Simulation summary

Crystal & Symmetry & Functional & Mean atomic volume [A^3/atom] \\
\hline
CdHgSSe & R3m, #160 & PET-OMat-S (machine-learned potential) & 28.4 \\